Computed values

r2SCAN meta-GGA gives tetragonal TaNbNiRh in No. 99 an intraband plasma frequency of 4.02 eV, a square root of the mean-square Fermi velocity of 4.21 ×10⁵ m/s, a figure of merit ρ0λ of 13.7 ×10⁻¹⁶ Ω m², a minimum unscreened plasma frequency of 3.35 eV, a maximum Drude plasma frequency of 4.31 eV and a product of resistivity and electron mean free path along the most favourable axis of 11.8 ×10⁻¹⁶ Ω m².

r2SCAN meta-GGA gives rhombohedral Ba2Sr2Zn3 in No. 166 an intraband plasma frequency of 2.65 eV, a square root of the mean-square Fermi velocity of 3.24 ×10⁵ m/s, a figure of merit ρ0λ of 24.3 ×10⁻¹⁶ Ω m², a minimum unscreened plasma frequency of 2.57 eV, a maximum Drude plasma frequency of 2.81 eV and a product of resistivity and electron mean free path along the most favourable axis of 22.9 ×10⁻¹⁶ Ω m².

r2SCAN meta-GGA predicts that tetragonal HfZnGe2 in No. 129 has an intraband plasma frequency of 2.92 eV, a square root of the mean-square Fermi velocity of 6.29 ×10⁵ m/s, a figure of merit ρ0λ of 40.6 ×10⁻¹⁶ Ω m², a minimum unscreened plasma frequency of 1.73 eV, a maximum Drude plasma frequency of 3.36 eV and a product of resistivity and electron mean free path along the most favourable axis of 32.0 ×10⁻¹⁶ Ω m².

r2SCAN meta-GGA predicts that Zr4NiAu in P4/mcc has an intraband plasma frequency of 2.46 eV, a square root of the mean-square Fermi velocity of 2.34 ×10⁵ m/s, a figure of merit ρ0λ of 20.5 ×10⁻¹⁶ Ω m², a minimum unscreened plasma frequency of 2.24 eV, a maximum Drude plasma frequency of 2.86 eV and a product of resistivity and electron mean free path along the most favourable axis of 14.9 ×10⁻¹⁶ Ω m².

r2SCAN meta-GGA gives hexagonal YbGa2 in No. 194 an intraband plasma frequency of 2.34 eV, a square root of the mean-square Fermi velocity of 4.00 ×10⁵ m/s, a figure of merit ρ0λ of 38.7 ×10⁻¹⁶ Ω m², a minimum unscreened plasma frequency of 1.53 eV, a maximum Drude plasma frequency of 2.65 eV and a product of resistivity and electron mean free path along the most favourable axis of 31.1 ×10⁻¹⁶ Ω m².

r2SCAN meta-GGA predicts that orthorhombic BaGe6 in No. 63 has an intraband plasma frequency of 4.40 eV, a square root of the mean-square Fermi velocity of 7.22 ×10⁵ m/s, a figure of merit ρ0λ of 21.4 ×10⁻¹⁶ Ω m², a minimum unscreened plasma frequency of 1.57 eV, a maximum Drude plasma frequency of 7.28 eV and a product of resistivity and electron mean free path along the most favourable axis of 8.38 ×10⁻¹⁶ Ω m².

r2SCAN meta-GGA predicts that tetragonal Au5ZnSn in No. 123 has an intraband plasma frequency of 6.97 eV, a square root of the mean-square Fermi velocity of 10.4 ×10⁵ m/s, a figure of merit ρ0λ of 10.9 ×10⁻¹⁶ Ω m², a minimum unscreened plasma frequency of 6.81 eV, a maximum Drude plasma frequency of 7.04 eV and a product of resistivity and electron mean free path along the most favourable axis of 10.8 ×10⁻¹⁶ Ω m².

r²SCAN+rVV10 gives orthorhombic La3GeP in No. 59 an intraband plasma frequency of 2.40 eV, a square root of the mean-square Fermi velocity of 3.34 ×10⁵ m/s, a figure of merit ρ0λ of 29.7 ×10⁻¹⁶ Ω m², a minimum unscreened plasma frequency of 2.28 eV, a maximum Drude plasma frequency of 2.54 eV and a product of resistivity and electron mean free path along the most favourable axis of 27.9 ×10⁻¹⁶ Ω m².